Calculated properties

| compound | space group | case | functional | deformation potential E$_{def}$ of the valence band [eV] |
|---|---|---|---|---|
| monoclinic RuInGa$_2$ | P2$_1$/c | temperature: 300, bands: hse06, carriers: holes, doping: 19 | strained cells' levels (r2SCAN, without spin-orbit coupling) | 1.7 |